Simulation summary

## amorphous SiO2 with 4.1 OH per nm², reaction O-H* + HfCp2Me2 → O-Hf(C5H5)2Me* + CH4 (HfCp2Me2 = bis(cyclopentadienyl)dimethylhafnium) at a full inhibitor layer of acetic acid (bound by AcOH + OH* → C2H3O2* + H2O; 3.4 per nm²), 1.45 nm² cell
ωB97M-V//r²SCAN+rVV10 results
remark: not checked against measurements; one patch of a glass that a learned potential made; the slab has a lower form
transition-state energy (relative to the separated reactants): 0.86 eV
activation barrier (from the adsorbed state): 1.76 eV
shift of the transition-state energy by the inhibitor (inhibited less uninhibited surface, each at its best site): 1.52 eV